First-principles data

hybrid DFT (HSE06) predicts that the Cl–F complex (Cl_O–F_O) in α-Al2O3 (R-3c, #167) (charge -1, spin 1/2, about C1 symmetry, nucleus: Al with 5 O at 1.83 to 2.14 Å, 2.48 Å from the atom with the most spin) (remark: this charge is never the stable one; the isotropic part lacks core polarization) has a principal ²⁷Al hyperfine value (smallest in size) of 395 MHz, a principal ²⁷Al hyperfine value (middle in size) of 396 MHz and a principal ²⁷Al hyperfine value (largest in size) of 446 MHz.